Simulation summary

| compound | space group | case | functional | density of electronic states g(E) within roughly 0.4 eV on either side of the Fermi level [states/eV per atom] |
|---|---|---|---|---|
| Y$_{25}$Sb$_{5}$Se$_{18}$Cl$_{2}$ | P1 | far configuration | PBEsol | 0.485 |
| BaCu$_{2}$Si | Pmmn | neutral Si interstitial, simulation box of 32 atoms | r2SCAN | 0.417 |
| Ag$_{4}$Al$_{3}$ | R3m | neutral vacancy on the Ag sublattice (site 4 of 4), simulation box of 28 atoms | PBEsol | 0.293 |
| TaVMo$_{8}$Si$_{6}$ | C2 | neutral vacancy on the Si sublattice (next to 8 Mo and 2 Si), simulation box of 32 atoms | PBEsol | 0.661 |
| V$_{3}$AsN | Cmcm | C substitutional on N, substituted fraction x = 1/6 | mBEEF | 0.783 |
| SrCa$_{3}$Ag$_{4}$ | Pmm2 | neutral Sr on the Ca site (site 3 of 3), simulation box of 32 atoms | PBEsol | 0.554 |
| Sr2IrIn2 | C2/m | - | HSE06 | 0.521 |
| Zr$_{3}$InN$_{2}$ | P6$_{3}$/mmc | neutral vacancy on the N sublattice, simulation box of 36 atoms | PBEsol | 0.489 |
| Pd$_{7}$SnP$_{2}$Te$_{2}$ | I4/mmm | S substitutional on P, x_S = 25% | TM | 0.434 |
| Nb4VC2N3 | Amm2 | neutral N vacancy (site 3 of 3), 50-atom cell | r2SCAN+SOC | 0.475 |
| Ti$_{2}$Ru | I4/mmm | Ta substitutional on Ti, substituted fraction x = 1/18 | r2SCAN | 0.896 |
| PdTl$_{2}$ | I4/mcm | - | r2SCAN | 0.404 |